{"compound": "ZrSnW3N6", "space_group": "P-3", "method": "r²SCAN+rVV10", "energy of formation [eV/atom]": -0.8}
{"compound": "orthorhombic PdGeS3", "space_group": "Pbam", "method": "rev-vdW-DF2", "volume [Å³/atom]": 22}
{"compound": "rhombohedral CuMoO2", "space_group": "R-3m", "method": "r²SCAN+U, by a search for non-collinear orders", "net moment with spins free to turn [μB per formula unit]": 0.00}
{"compound": "monoclinic Ga2SiTe5", "space_group": "Cc", "method": "r²SCAN+rVV10", "net moment [μB/atom]": 0.0}
{"compound": "cubic TaNb7Mn16Sn8 (111) surface", "space_group": "Fm-3m", "method": "DFT (r2SCAN)", "surface energy [J/m2]": 1.6}
{"compound": "tetragonal Ag2Cu2O(SeO4)", "space_group": "P4/mbm", "method": "r²SCAN+rVV10", "energy of formation [eV/atom]": -0.3}
{"compound": "Zn2Ti3O8", "space_group": "P21/c", "method": "DFT (r2SCAN)", "net moment [μB/atom]": 0.0}
{"compound": "monoclinic ScZrPS6", "space_group": "C2/c", "method": "r²SCAN+rVV10", "shear modulus [GPa]": 9, "Young's modulus [GPa]": 24}